Calculated properties

pristine Ru(0001) compared to β-Si3N4(0001) bearing OH (6.0 nm⁻²) and NH (6.0 nm⁻²), initial uptake of tricarbonyl(trimethylenemethane)ruthenium after the inhibitor acetic acid (100 Pa; a full layer wherever it stays), under 10 Pa of precursor / transition-state theory on rev-vdW-DF2//r2SCAN+rVV10 (no better than guessing on published processes) (remark: this method missed its lab check on sticking probabilities; first steps on ideal surfaces, not a film's selectivity; the slab has a lower form; this approach missed its lab check on selectivity; uptake on Ru(0001) is rough; uptake on hydroxylated Si3N4 may be too low) / log10 of the uptake rate on Ru(0001) over that on hydroxylated Si3N4 (150 °C) -14.6